Computed values

orthorhombic SnSiO<sub>4</sub> (Cmmm), -1.6% uniaxial strain along [100] / DFT (PBEsol) / unit-cell parameter a 6.175 Å / unit-cell edge length b 6.432 Å / lattice parameter c 2.980 Å / density 5.914 g/cm³ / mean NN distance 1.829 Å / minimum first-shell distance around Si 1.735 Å
tetragonal Ti<sub>2</sub>CoCu (P4/mmm) / DFT (PBEsol) / unit-cell parameter a 4.250 Å / lattice parameter c 2.940 Å / density 6.825 g/cm³ / mean NN distance 2.584 Å / minimum first-shell distance around Ti 2.584 Å / longest Ti–neighbour distance in the first coordination sphere 2.584 Å
beta-NiZn (Pm-3m) / DFT (PBE) / unit-cell parameter a 2.889 Å / density 8.548 g/cm³ / mean NN distance 2.502 Å / minimum nearest-neighbour distance for Ni 2.502 Å; vs observed: a = 2.914 Å (β, CsCl (B2) type, high-temperature phase, near-equiatomic, not retained by quenching, X-ray diffraction)
rhombohedral InGaPAs (R3m) / DFT (PBE) / unit-cell parameter a 4.142 Å / lattice parameter c 20.29 Å / density 4.800 g/cm³ / mean NN distance 2.462 Å